Calculated properties

## TaAl in Cmmm, orthorhombic, (010) facet, film thickness 14.8 Å
DFT (PBE) results
near-Fermi-level density of states (DOS, window half-width ≈ 0.2 eV): 0.517 states/eV per atom

## VTaO4 in Cmmm, orthorhombic, (010) facet, film thickness 10.1 Å
DFT (PBE) results
near-Fermi-level density of states (DOS, window half-width ≈ 0.2 eV): 0.543 states/eV per atom
near-EF spin polarization: 95.50 %
largest on-site spin moment: 1.731 Bohr magnetons

## ordered Sn0.5Ge0.5Sb in I-42d, tetragonal, (110) facet, film thickness 8.6 Å
DFT (PBEsol) results
near-Fermi-level density of states (DOS, window half-width ≈ 0.2 eV): 0.455 states/eV per atom

## W4Re in C2/m, monoclinic, (100) facet, film thickness 12.9 Å
DFT (PBE) results
near-Fermi-level density of states (DOS, window half-width ≈ 0.2 eV): 0.777 states/eV per atom

## bcc Ta, (110) facet, film thickness 13.9 Å
DFT (PBEsol) results
near-Fermi-level density of states (DOS, window half-width ≈ 0.2 eV): 1.264 states/eV per atom

## TiN, (110) film, ca. 8 Å thick, outermost titanium exchanged for tantalum
WC results
near-Fermi-level density of states (DOS, window half-width ≈ 0.2 eV): 0.573 states/eV per atom

## PdNiSi in P-62m, hexagonal, (10-10) facet, film thickness 5.3 Å
r2SCAN meta-GGA results
near-Fermi-level density of states (DOS, window half-width ≈ 0.2 eV): 0.376 states/eV per atom

## Mo2N in R-3m, (10-11) surface, 4.9 Å film
DFT (PBEsol) results
near-Fermi-level density of states (DOS, window half-width ≈ 0.2 eV): 0.666 states/eV per atom

## BaSi2 in P6/mmm, (11-20) surface, 4.1 Å film
DFT (PBEsol) results
near-Fermi-level density of states (DOS, window half-width ≈ 0.2 eV): 0.387 states/eV per atom

## half-Heusler MgPtSb, (110) facet, film thickness 11.2 Å
DFT (PBEsol) results
near-Fermi-level density of states (DOS, window half-width ≈ 0.2 eV): 0.402 states/eV per atom

## Zr3N2 in R-3c, rhombohedral, (0001) facet, film thickness 10.5 Å
DFT-LDA results
near-Fermi-level density of states (DOS, window half-width ≈ 0.2 eV): 0.765 states/eV per atom

## NbW4 in I4/mmm, tetragonal, (110) facet, film thickness 9.0 Å
DFT (PBEsol) results
near-Fermi-level density of states (DOS, window half-width ≈ 0.2 eV): 0.700 states/eV per atom

## TaN in P-6m2, hexagonal
LDA (VWN) results
near-Fermi-level density of states (DOS, window half-width ≈ 0.2 eV): 0.040 states/eV per atom

## CoPdNi in P3m1, (11-20) surface, 3.9 Å film
r2SCAN meta-GGA results
near-Fermi-level density of states (DOS, window half-width ≈ 0.2 eV): 0.913 states/eV per atom
near-EF spin polarization: -66.93 %
largest on-site spin moment: 2.180 Bohr magnetons

## TiTa in Cmmm, orthorhombic, (010) facet, film thickness 9.3 Å
DFT (PBEsol) results
near-Fermi-level density of states (DOS, window half-width ≈ 0.2 eV): 1.897 states/eV per atom

## ordered NbAs0.5P0.5 in Imm2, orthorhombic, (100) facet, film thickness 8.4 Å
optB88-vdW results
near-Fermi-level density of states (DOS, window half-width ≈ 0.2 eV): 0.681 states/eV per atom

## Pt2Pd4GeSi2 in Amm2, orthorhombic
r2SCAN meta-GGA results
near-Fermi-level density of states (DOS, window half-width ≈ 0.2 eV): 0.204 states/eV per atom

## K in Im-3m, (111) surface, 16.8 Å film
DFT (PBE) results
near-Fermi-level density of states (DOS, window half-width ≈ 0.2 eV): 0.901 states/eV per atom

## Sc2Pb, (10-10) film, about 9 Å thick
WC results
near-Fermi-level density of states (DOS, window half-width ≈ 0.2 eV): 1.621 states/eV per atom

## CrMnAs2, (010) film, about 12 Å thick (on the ordered crystal's own axes)
revPBE results
near-Fermi-level density of states (DOS, window half-width ≈ 0.2 eV): 0.662 states/eV per atom
near-EF spin polarization: -11.18 %
largest on-site spin moment: 3.157 Bohr magnetons

## ZrSSe in P-3m1
PBE+D3(BJ) results
remark: doubtful
near-Fermi-level density of states (DOS, window half-width ≈ 0.2 eV): 0.236 states/eV per atom

## CaSi2, (11-20) film, ca. 8 Å thick, outermost calcium exchanged for strontium
DFT (PBE) results
near-Fermi-level density of states (DOS, window half-width ≈ 0.2 eV): 0.372 states/eV per atom

## La2MnGa6 in Fm-3m, cubic, (111) facet, film thickness 5.1 Å
PW91 results
near-Fermi-level density of states (DOS, window half-width ≈ 0.2 eV): 0.706 states/eV per atom
near-EF spin polarization: 0.51 %
largest on-site spin moment: 3.259 Bohr magnetons

## Co3Ge2 in P-6m2, (11-20) surface, 3.9 Å film
DFT (PBE) results
near-Fermi-level density of states (DOS, window half-width ≈ 0.2 eV): 1.248 states/eV per atom
near-EF spin polarization: -46.25 %
largest on-site spin moment: 1.094 Bohr magnetons

## TiSi in Cmmm, orthorhombic
DFT-LDA results
near-Fermi-level density of states (DOS, window half-width ≈ 0.2 eV): 0.551 states/eV per atom

## B1 HfN, (001) facet, film thickness 11.3 Å
DFT (PBE) results
near-Fermi-level density of states (DOS, window half-width ≈ 0.2 eV): 0.319 states/eV per atom

## ordered Zr0.25Ti0.75 in P63/mmc, hexagonal, (0001) facet, film thickness 4.7 Å
DFT (PBEsol) results
near-Fermi-level density of states (DOS, window half-width ≈ 0.2 eV): 1.612 states/eV per atom

## L10 NiCu, (110) facet, film thickness 7.1 Å
BLYP results
remark: doubtful
near-Fermi-level density of states (DOS, window half-width ≈ 0.2 eV): 1.424 states/eV per atom

## alpha-ThSi2-type LaSi2, (100) facet, film thickness 6.4 Å
DFT (PBE) results
near-Fermi-level density of states (DOS, window half-width ≈ 0.2 eV): 0.621 states/eV per atom

## Ni2SiGe in Pmc21
DFT (PBE) results
near-Fermi-level density of states (DOS, window half-width ≈ 0.2 eV): 0.276 states/eV per atom

## SrCu2Sb2 in P4/nmm, tetragonal
DFT-LDA results
near-Fermi-level density of states (DOS, window half-width ≈ 0.2 eV): 0.327 states/eV per atom

## NbZrN2 in P-6m2, hexagonal, (11-20) facet, film thickness 9.1 Å
DFT (PBEsol) results
near-Fermi-level density of states (DOS, window half-width ≈ 0.2 eV): 0.556 states/eV per atom